Simulation summary

4H-SiC (space group P63mc, No. 186), germanium-on-silicon substitution next to a vanadium-on-silicon substitution, 4H polytype, charge 0, spin 1/2, on the hexagonal site of Si and the quasi-cubic site of Si, about Cs symmetry, nucleus: Si with 4 C at 1.86 to 1.90 Å, 3.15 Å from the atom with the most spin, mean of 2 alike by r²SCAN on HSE06 geometries (remark: the isotropic part lacks core polarization) → isotropic hyperfine interaction with the ²⁹Si nucleus -31.2 MHz, anisotropic part b of the silicon-29 hyperfine interaction (where A∥ = a + 2b) -1.75 MHz